Calculated properties

ordered In0.8Ga0.2Sb (R-3m), 3 GPa by r2SCAN → change in volume -4.648 %
ReNaF6 (R-3m) by r2SCAN → spin polarisation near the Fermi level 100 %, largest spin moment on one atom 1.697 μB
Pd5Mo (Cmmm) by HSE06 → calculated band gap 0.0 eV
CuLuO3 (R-3c), using the LaCuO3 cell parameters by r2SCAN → density of states within about 0.2 eV of the Fermi level 0.267 states/eV per atom